Formula, Space group, Theory, Mass density [g/cc], Average nearest-neighbor distance ⟨d_NN⟩ [Å], Lattice constant a [Å], Cell parameter along the b axis [Å], Cell length c [Å], Conventional unit cell angle β [deg]
TaNb₃CN, Cm, DFT (r2SCAN), 9.704, 2.166, 10.07, 3.099, 5.376, 97.83
Mg2Cd2Zn2Se5S, C2, DFT (r2SCAN), 4.556, 2.492, 5.852, 17.70, 5.851, 90.10